Simulation summary

HSE06-D3//r²SCAN+rVV10 predicts that H2O on clean Si(100)-p(2×2) with buckled dimers (non-dissociative adsorption, θ = 0.85 nm⁻²) (remark: the same calculation in r2SCAN+rVV10 missed its lab check) has an adsorption energy (negative if bound) of -0.89 eV.
ωB97M-V//r²SCAN+rVV10 gives NH3 adsorbed on bare β-Si3N4(10-10) (coverage 0.76 per nm², intact) (remark: not checked against measurements) an adsorption energy (negative if bound) of -2.18 eV.
ωB97M-V//r²SCAN+rVV10 predicts that adsorbed SnCl4 on amorphous HfO2 at an OH coverage of 6.7 groups per nm² (non-dissociative adsorption, θ = 0.84 nm⁻²) (remark: not checked against measurements; one small patch, and a learned potential made the glass) has an adsorption energy (negative if bound) of -2.18 eV.
optB88-vdW//rev-vdW-DF2 predicts that Mo(PhEt)2 adsorbed on Mo(110) precovered with 0.6 PhEt per nm² (1.75 nm² cell, PhEt: ethylbenzene) (remark: the same calculation in rev-vdW-DF2 missed its lab check on clean surfaces) has an adsorption energy E_ads (negative = bound) of -1.86 eV and a change in adsorbate binding energy from the clean surface (positive = weakened, negative = strengthened) of 0.24 eV.
RPA+rSE@PBEsol//r²SCAN+rVV10 gives SiCl4 on α-cristobalite SiO2(101) with 2.4 trimethylsiloxy and 2.4 OH groups per nm² (non-dissociative adsorption, θ = 0.61 nm⁻²) (remark: not checked against measurements; distant slab atoms move, so it may depend on the cell's size; one of several forms of this termination) an adsorption energy (negative if bound) of -0.39 eV.
ωB97M-V//r²SCAN+rVV10 gives CH3F adsorbed on hydroxylated α-Al2O3(0001), with 15.3 bridging OH per nm² (coverage 0.73 per nm², intact) (remark: not checked against measurements) an adsorption energy (negative if bound) of -0.33 eV.
vdW-DF2 gives RuO4 adsorbed on bare RuAl(110) (coverage 1.00 per nm², intact) (remark: the same calculation in r2SCAN+rVV10 missed its lab check; partly dissociated, with a bond stretched by over 18%; at best metastable, as a reacted form is lower in r2SCAN+rVV10) an adsorption energy (negative if bound) of -4.40 eV.
RPBE-D3//r²SCAN+rVV10 gives CO adsorbed on OH-terminated 4H-SiC(0001), with one OH on each top Si atom (non-dissociative adsorption, θ = 1.02 nm⁻²) (remark: not checked against measurements; an idealized termination) an adsorption energy (negative if bound) of -0.13 eV.
r²SCAN+rVV10 predicts that TiCl4 on Co(0001)-(1×1)-H with H in fcc hollow sites (non-dissociative adsorption, θ = 1.19 nm⁻²) (remark: not checked against measurements) has an adsorption energy (negative if bound) of -0.47 eV.
HSE06-D3//r²SCAN+rVV10 predicts that BCl3 adsorbed on a bare Si0.5Ge0.5(100) slab, p(2×2), dimers buckled (non-dissociative adsorption, θ = 0.82 nm⁻²) (remark: the same calculation in r2SCAN+rVV10 missed its lab check; one random arrangement of the alloy; at best metastable, as a reacted form is lower in r2SCAN+rVV10) has an adsorption energy (negative if bound) of -0.57 eV.
optB88-vdW//rev-vdW-DF2 gives Rh(acac)3 on Rh(111) with 23.5 preadsorbed B atoms per nm² (1.57 nm² cell, acac: acetylacetonate) (remark: the same calculation in rev-vdW-DF2 missed its lab check on clean surfaces; the surface itself rearranges; the layer has a lower arrangement that the search missed; the search may have missed a lower arrangement of the layer) an adsorption energy E_ads (negative = bound) of -1.75 eV and a change in adsorbate binding energy from the clean surface (positive = weakened, negative = strengthened) of 0.77 eV.